{"formula": "a free-standing (100) film of 8 cation layers cut from tetragonal (P42/nmc) ZrO2", "case": "indexed on a 3.6 × 3.6 × 5.2 Å cell, at +3% biaxial strain, bare", "xc": "r2SCAN+rVV10", "remark": "not checked against measurements", "energy of the corresponding bulk at the same strain with respect to unstrained monoclinic (P21/c) bulk [meV per cation]": 110.8}
{"formula": "free-standing Hf0.5Zr0.5O2 slab (parent phase: tetragonal P42/nmc, orientation: (112), cation layers: 8)", "case": "indexed on a 3.6 × 3.6 × 5.2 Å cell, Hf and Zr in alternate planes, at -3% biaxial strain, bare", "xc": "one-shot HSE06 on r2SCAN+rVV10 orbitals and geometries", "remark": "not checked against measurements", "energy of the corresponding bulk at the same strain with respect to unstrained monoclinic (P21/c) bulk [meV per cation]": 184.3}
{"formula": "a free-standing (100) film of 8 cation layers cut from tetragonal (P42/nmc) HfO2", "case": "indexed on a 3.6 × 3.6 × 5.2 Å cell, at -3% biaxial strain, bare", "xc": "HSE06 on r2SCAN+rVV10 geometries", "remark": "not checked against measurements", "energy of the corresponding bulk at the same strain with respect to unstrained monoclinic (P21/c) bulk [meV per cation]": 225.7}